compound & case & functional & remark & energetically favored charge state with the Fermi level at the top of the valence band of amorphous InGaZnO4 [e] & charge state of lowest formation energy at the conduction band minimum of amorphous InGaZnO4 [e] \\
\hline
substitutional N on an O site with added H near the amorphous SiO2/amorphous InGaZnO4 interface & 6.3 Å into the amorphous InGaZnO4 from interface 2 & HISS & one site in one model; shallow levels aren't counted; the passivant doesn't stay bonded at the defect; includes a wider rearrangement of the stack; a more oxidized form may be more stable & 6 & 0.00 \\